Calculated properties

amorphous InGaZnO4 of low density (5.24 g/cm³), Ga atom (with a share of the trapped electrons; neighbours O at 1.86, 1.88 and 1.88 Å; nearest metal In at 2.70 Å; 3.15 Å from the defect) at interstitial H (charge -1; as a hydroxyl; nearest metals In at 2.4 Å, In at 2.5 Å, Zn at 2.6 Å, Zn at 2.8 Å and Ga at 3.1 Å) by LAK on r2SCAN geometries (remark: such values missed their lab check; a learned potential made the glass; metals trap two of the electrons, and in HSE06 such forms are almost never as stable as charge +1; includes a lasting rearrangement of the glass) -> ⁷¹Ga C_Q 12.8 MHz, asymmetry parameter of the nuclear quadrupole interaction 0.48
V_O defect in the interface region of a-HfO2 on a-SiO2, 5.4 Å into the amorphous SiO2 from interface 1, total charge 0, reaction: Si-Si + H2 → Si-H + H-Si by HSE06 (remark: one path at one site in one model; not checked against measurements) -> initial-state energy relative to the isolated neutral site and gas-phase H2 -0.01 eV, E_TS relative to neutral site + H2(g) 3.37 eV
amorphous In2O3, In atom (neighbours O at 2.11, 2.13, 2.13, 2.20 and 2.27 Å; nearest metal In at 3.19 Å; 2.39 Å from the defect) at an O vacancy (charge +2; the missing O was bonded to 4 In; nearest metals In at 2.2 Å, In at 2.4 Å, In at 2.4 Å, In at 2.7 Å and In at 4.0 Å) by LAK on r2SCAN geometries (remark: such values missed their lab check, which had only other elements; a learned potential made the glass) -> ¹¹⁵In NMR quadrupolar coupling parameter C_Q -214 MHz, asymmetry parameter of the nuclear quadrupole interaction 0.47
cubic tantalum monocarbide (TaC) (Fm-3m), (111) surface plane, 15.5 Å slab, relaxed (1×1) cell, cleaved between planes 1.29 Å apart, C- and Ta-terminated faces, topmost Ta atom of the Ta-terminated face by r2SCAN -> out-of-plane displacement Δz from the bulk site (positive outward) -0.10 Å, lateral atomic relaxation from the bulk-truncated position 0.00 Å, QTAIM atomic charge 1.06 e, minimum Ta-C distance 2.14 Å